Compound; System; Method; Remark; G(products) − G(reactants) at 25 °C [kJ/mol]
reaction of H₂O with Si(OH)₂(SiH₃)₂ in water to give Si(OH)₃(SiH₃) and SiH₄; solutes in molecular (undissociated) form, 1 M in pure water, implicit solvation only; r²SCAN-D4/SMD//B3LYP-D4; checked against only a few measurements; -122.2
reaction HF + Si(NH₂)₃(N(SiH₃)₂) → SiF(NH₂)₃ + SiH₃(NHSiH₃) in aqueous solution; solutes in molecular (undissociated) form, 1 M in pure water, implicit solvation only; PBE0-D3(BJ)/SMD//B3LYP-D4; "checked against only a few measurements; the continuum hydrates HF too weakly"; -80.4